Crystal & Space group & Case & Method & Remark & Result \\
\hline
Ge$_{3}$HfPd$_{3}$Sc$_{2}$ & No. 38 & (010)-oriented surface, t$_{film}$ = 17.4 Å & DFT-r2SCAN & - & mean distance to the nearest neighbour 2.631 Å; distance between the film's outermost nuclei 16.26 Å; shortest distance between two atoms 2.522 Å \\
Mg2Zn3Te5 & I-4m2 & neutral Zn vacancy (site 1 of 2), 30-atom cell, from the pure elements & DFT-PBEsol & - & defect formation energy 2.63 eV \\
AsCaPt & No. 187 & (11-20)-oriented surface, t$_{film}$ = 8.4 Å & DFT-PBEsol & - & surface energy 1.07 J/m² \\
Mo$_{2}$NiRu & No. 139 & (100)-oriented surface, t$_{film}$ = 5.7 Å & DFT (LDA) & doubtful: it includes the strain energy of another functional's geometry & surface energy 3.52 J/m² \\